Computed values

## HfZrCS (space group P-3m1, trigonal), point defect V_Hf^×, 32-atom cell, chemical potentials of the pure elements
r²SCAN+SOC results
remark: doubtful: it includes the strain energy of another functional's geometry
E_f: 4.10 eV

## ZrCuGa (space group F-43m), neutral Cu vacancy, 48-atom cell, from the pure elements
r²SCAN+SOC results
E_f: 1.37 eV

## InAl3P2As2 (space group P1, triclinic), point defect V_Al^× (site 1 of 3), 32-atom cell, chemical potentials of the pure elements
r2SCAN results
remark: doubtful
E_f: 4.00 eV

## Y2Ge (space group P31m, trigonal), point defect V_Ge^× (site 1 of 2), Y-rich case, periodic cell with 27 atoms
PBEsol results
E_f: 1.11 eV

## Cd4Hg3Se2Te5 (space group P1, triclinic), point defect V_Cd^× (site 4 of 4), 28-atom cell, chemical potentials of the pure elements
r2SCAN results
E_f: 2.64 eV

## CuSbSnS4 (space group Imma, orthorhombic), point defect Cu_i^×, 28-atom cell, chemical potentials of the pure elements
rMS-RPBEl results
remark: doubtful: it includes the strain energy of another functional's geometry
E_f: 0.65 eV

## ZrNbMoIr (space group F-43m, cubic), point defect Zr_Ir^×, 32-atom cell, chemical potentials of the pure elements
PET-MAD-S 1.6 (machine-learned potential) results
E_f: 2.26 eV

## PbTe2 (space group Pa-3, cubic), point defect V_Pb^×, Pb-rich case, periodic cell with 24 atoms
r²SCAN+rVV10+SOC results
E_f: 1.44 eV

## LaIrGe2Si (space group I4mm), neutral Ir-on-La antisite, 25-atom cell, from the pure elements
HSE06 results
remark: doubtful: it includes the strain energy of another functional's geometry
E_f: 5.28 eV

## Ag3TiF7 (space group R3m, rhombohedral), point defect F_i^×, 33-atom cell, chemical potentials of the pure elements
PBEsol results
E_f: -0.92 eV

## TiV2MoO10 (space group P4, tetragonal), point defect Vac_O^× (next to 1 Mo and 1 V), 28-atom cell, chemical potentials of the pure elements
HSE06 results
remark: doubtful: it includes the strain energy of another functional's geometry
E_f: 3.74 eV

## Al3NP2 (space group P3m1, trigonal), point defect V_P^× (site 1 of 4), 48-atom cell, chemical potentials of the pure elements
HSE06 results
remark: doubtful: it includes the strain energy of another functional's geometry
E_f: 3.16 eV